Calculated properties

According to DFT (PBEsol), zinc- and tin-codoped wurtzite GaN, with 12.5% and 12.5% of cation sites occupied, respectively (cell and ions relaxed to zero stress, single Ga$_{36}$Zn$_6$Sn$_6$N$_{48}$ SQS cell) (remark: not checked against measurements; the gap is narrow, which makes responses unsure) has a static dielectric constant perpendicular to c at fixed strain of 11.64 and a c-axis static dielectric constant, strain-clamped of 13.09.
According to DFT-LDA, wz-ZnO with 2.08% of the O sites vacant and no compensating defects (no external stress, supercell composition Zn$_{48}$O$_{47}$) (remark: not checked against measurements) has a static dielectric constant perpendicular to c at fixed strain of 9.43 and a c-axis static dielectric constant, strain-clamped of 10.17.
At the r2SCAN+rVV10 level, wurtzite ZnO with Be on 16.7% of the cation sites (stress-free, one quasi-random Zn40Be8O48 cell) (remark: not checked against measurements) shows a static dielectric constant perpendicular to c at fixed strain of 8.58 and a c-axis static dielectric constant, strain-clamped of 9.43.
According to DFT (PBEsol), zinc- and hafnium-codoped wurtzite AlN, with 16.7% and 16.7% of cation sites occupied, respectively ((0001) thin film under 0% biaxial strain, one quasirandom Al$_{32}$Zn$_8$Hf$_8$N$_{48}$ supercell) (remark: not checked against measurements) has a static dielectric constant perpendicular to c at fixed strain of 10.09 and a c-axis static dielectric constant, strain-clamped of 13.92.
At the r2SCAN+rVV10 level, wurtzite GaN with Ca on 12.5% of the cation sites and Ti on 12.5% of the cation sites (stress-free, one quasi-random Ga36Ca6Ti6N48 cell) (remark: not checked against measurements) shows a static dielectric constant perpendicular to c at fixed strain of 11.22 and a c-axis static dielectric constant, strain-clamped of 12.84.
According to r2SCAN+rVV10, calcium- and titanium-codoped wurtzite AlN, with 25% and 25% of cation sites occupied, respectively (cell and ions relaxed to zero stress, single Al$_{24}$Ca$_{12}$Ti$_{12}$N$_{48}$ SQS cell) has a static dielectric constant perpendicular to c at fixed strain of 10.98 and a c-axis static dielectric constant, strain-clamped of 13.40.
According to HSE06 hybrid DFT, wurtzite Al$_{0.75}$Sc$_{0.25}$N with Zn on 4.17% of the cation sites and O on 4.17% of the anion sites (cell and ions relaxed to zero stress, single Al$_{34}$Sc$_{12}$Zn$_2$N$_{46}$O$_2$ SQS cell) has a static dielectric constant perpendicular to c at fixed strain of 9.01 and a c-axis static dielectric constant, strain-clamped of 11.98.
At the r2SCAN+rVV10 level, wurtzite AlN doped with 16.7% Gd on the cation sites ((0001) thin film under 0% biaxial strain, one quasirandom Al$_{40}$Gd$_8$N$_{48}$ supercell) (remark: not checked against measurements) shows a static dielectric constant perpendicular to c at fixed strain of 9.41 and a c-axis static dielectric constant, strain-clamped of 11.41.
At the r2SCAN meta-GGA level, wurtzite GaN with Sc on 8.33% of the cation sites (stress-free, one quasi-random Ga44Sc4N48 cell) (remark: not checked against measurements) shows a static dielectric constant perpendicular to c at fixed strain of 9.90 and a c-axis static dielectric constant, strain-clamped of 11.19.
According to r2SCAN+rVV10, wurtzite Ga$_{0.75}$Sc$_{0.25}$N doped with 8.33% Al on the cation sites (cell and ions relaxed to zero stress, single Ga$_{32}$Sc$_{12}$Al$_4$N$_{48}$ SQS cell) (remark: not checked against measurements) has a static dielectric constant perpendicular to c at fixed strain of 10.23 and a c-axis static dielectric constant, strain-clamped of 12.44.
At the DFT (PBEsol) level, wurtzite AlN with Mg on 8.33% of the cation sites and Si on 8.33% of the cation sites ((0001) film at -2% biaxial strain, one quasi-random Al40Mg4Si4N48 cell) (remark: not checked against measurements) shows a static dielectric constant perpendicular to c at fixed strain of 8.16 and a c-axis static dielectric constant, strain-clamped of 9.61.
At the r2SCAN meta-GGA level, calcium- and hafnium-codoped wurtzite AlN, with 16.7% and 16.7% of cation sites occupied, respectively ((0001) thin film under -1% biaxial strain, one quasirandom Al$_{32}$Ca$_8$Hf$_8$N$_{48}$ supercell) (remark: not checked against measurements) shows a static dielectric constant perpendicular to c at fixed strain of 9.58 and a c-axis static dielectric constant, strain-clamped of 12.34.
According to HSE06 hybrid DFT, zinc- and molybdenum-codoped wurtzite AlN, with 25% and 8.33% of cation sites occupied, respectively (cell and ions relaxed to zero stress, single Al$_{32}$Zn$_{12}$Mo$_4$N$_{48}$ SQS cell) has a static dielectric constant perpendicular to c at fixed strain of 10.51 and a c-axis static dielectric constant, strain-clamped of 12.21.
According to r2SCAN meta-GGA, wurtzite AlN doped with 8.33% La on the cation sites ((0001) thin film under 0% biaxial strain, one quasirandom Al$_{44}$La$_4$N$_{48}$ supercell) (remark: not checked against measurements) has a static dielectric constant perpendicular to c at fixed strain of 9.46 and a c-axis static dielectric constant, strain-clamped of 11.35.
At the DFT-LDA level, wurtzite Ga$_{0.75}$Sc$_{0.25}$N doped with 25% Al on the cation sites (cell and ions relaxed to zero stress, single Ga$_{24}$Sc$_{12}$Al$_{12}$N$_{48}$ SQS cell) (remark: not checked against measurements) shows a static dielectric constant perpendicular to c at fixed strain of 10.23 and a c-axis static dielectric constant, strain-clamped of 12.78.
At the r2SCAN meta-GGA level, wurtzite GaN doped with 8.33% Y on the cation sites ((0001) thin film under -2% biaxial strain, one quasirandom Ga$_{44}$Y$_4$N$_{48}$ supercell) (remark: not checked against measurements) shows a static dielectric constant perpendicular to c at fixed strain of 9.72 and a c-axis static dielectric constant, strain-clamped of 11.23.
According to DFT (PBEsol), wurtzite Al$_{0.75}$Sc$_{0.25}$N:O with 6.25% anion-site substitution and 2.08% of cation sites vacant for charge compensation ((0001) thin film under -1% biaxial strain, one quasirandom Al$_{35}$Sc$_{12}$N$_{45}$O$_3$ supercell) (remark: not checked against measurements) has a static dielectric constant perpendicular to c at fixed strain of 9.27 and a c-axis static dielectric constant, strain-clamped of 11.89.
At the r2SCAN meta-GGA level, wurtzite GaN with Ca on 16.7% of the cation sites and Si on 16.7% of the cation sites (stress-free, one quasi-random Ga32Ca8Si8N48 cell) (remark: not checked against measurements) shows a static dielectric constant perpendicular to c at fixed strain of 10.79 and a c-axis static dielectric constant, strain-clamped of 12.23.
At the DFT (PBEsol) level, wurtzite AlN with Ti on 8.33% of the cation sites and C on 8.33% of the anion sites (cell and ions relaxed to zero stress, single Al$_{44}$Ti$_4$C$_4$N$_{44}$ SQS cell) shows a static dielectric constant perpendicular to c at fixed strain of 9.20 and a c-axis static dielectric constant, strain-clamped of 11.68.
According to DFT-LDA, wurtzite Al$_{0.83}$Sc$_{0.17}$N doped with 2.08% Lu on the cation sites (cell and ions relaxed to zero stress, single Al$_{39}$Sc$_8$LuN$_{48}$ SQS cell) has a static dielectric constant perpendicular to c at fixed strain of 9.06 and a c-axis static dielectric constant, strain-clamped of 11.47.
According to r2SCAN meta-GGA, wurtzite AlN doped with 25% Sc on the cation sites ((0001) thin film under 0% biaxial strain, one quasirandom Al$_{36}$Sc$_{12}$N$_{48}$ supercell) (remark: not checked against measurements) has a static dielectric constant perpendicular to c at fixed strain of 9.07 and a c-axis static dielectric constant, strain-clamped of 11.98.
At the HSE06 hybrid DFT level, magnesium- and molybdenum-codoped wurtzite AlN, with 6.25% and 2.08% of cation sites occupied, respectively (cell and ions relaxed to zero stress, single Al$_{44}$Mg$_3$MoN$_{48}$ SQS cell) shows a static dielectric constant perpendicular to c at fixed strain of 8.19 and a c-axis static dielectric constant, strain-clamped of 10.10.
At the DFT (PBEsol) level, wurtzite ZnO with 50% Mg on the cation sublattice, the Mg atoms filling neighboring basal planes in turn (no external stress, supercell composition Zn$_{24}$Mg$_{24}$O$_{48}$) (remark: not checked against measurements) shows a static dielectric constant perpendicular to c at fixed strain of 7.60 and a c-axis static dielectric constant, strain-clamped of 8.24.
According to DFT-LDA, wurtzite-structure AlN with an overall cation-site Y fraction of 8.33% and the dopants placed only in every other basal plane (no external stress, supercell composition Al$_{44}$Y$_4$N$_{48}$) has a static dielectric constant perpendicular to c at fixed strain of 8.84 and a c-axis static dielectric constant, strain-clamped of 10.36.
At the r2SCAN+rVV10 level, wurtzite AlN doped with 16.7% Lu on the cation sites ((0001) thin film under +1% biaxial strain, one quasirandom Al$_{40}$Lu$_8$N$_{48}$ supercell) (remark: not checked against measurements) shows a static dielectric constant perpendicular to c at fixed strain of 8.74 and a c-axis static dielectric constant, strain-clamped of 11.08.
At the r2SCAN meta-GGA level, calcium- and titanium-codoped wurtzite AlN, with 4.17% and 4.17% of cation sites occupied, respectively (cell and ions relaxed to zero stress, single Al$_{44}$Ca$_2$Ti$_2$N$_{48}$ SQS cell) shows a static dielectric constant perpendicular to c at fixed strain of 8.33 and a c-axis static dielectric constant, strain-clamped of 10.08.
According to DFT-LDA, wurtzite GaN doped with 33.3% Sc on the cation sites ((0001) thin film under -3% biaxial strain, one quasirandom Ga$_{32}$Sc$_{16}$N$_{48}$ supercell) (remark: not checked against measurements) has a static dielectric constant perpendicular to c at fixed strain of 10.58 and a c-axis static dielectric constant, strain-clamped of 12.00.
At the DFT (PBEsol) level, wurtzite ZnO doped with 25% Ca on the cation sites ((0001) thin film under -1% biaxial strain, one quasirandom Zn$_{36}$Ca$_{12}$O$_{48}$ supercell) (remark: not checked against measurements) shows a static dielectric constant perpendicular to c at fixed strain of 8.93 and a c-axis static dielectric constant, strain-clamped of 10.45.
According to DFT-LDA, wurtzite AlN with Mg on 8.33% of the cation sites and Ti on 8.33% of the cation sites ((0001) film at +3% biaxial strain, one quasi-random Al40Mg4Ti4N48 cell) (remark: not checked against measurements) has a static dielectric constant perpendicular to c at fixed strain of 9.50 and a c-axis static dielectric constant, strain-clamped of 13.10.
According to HSE06 hybrid DFT, indium- and yttrium-codoped wurtzite AlN, with 8.33% and 8.33% of cation sites occupied, respectively (cell and ions relaxed to zero stress, single Al$_{40}$In$_4$Y$_4$N$_{48}$ SQS cell) has a static dielectric constant perpendicular to c at fixed strain of 8.67 and a c-axis static dielectric constant, strain-clamped of 10.37.
At the r2SCAN meta-GGA level, magnesium- and niobium-codoped wurtzite GaN, with 4.17% and 2.08% of cation sites occupied, respectively (cell and ions relaxed to zero stress, single Ga$_{45}$Mg$_2$NbN$_{48}$ SQS cell) (remark: not checked against measurements) shows a static dielectric constant perpendicular to c at fixed strain of 9.89 and a c-axis static dielectric constant, strain-clamped of 11.13.
At the DFT-LDA level, beryllium- and titanium-codoped wurtzite AlN, with 16.7% and 16.7% of cation sites occupied, respectively (cell and ions relaxed to zero stress, single Al$_{32}$Be$_8$Ti$_8$N$_{48}$ SQS cell) shows a static dielectric constant perpendicular to c at fixed strain of 10.53 and a c-axis static dielectric constant, strain-clamped of 14.78.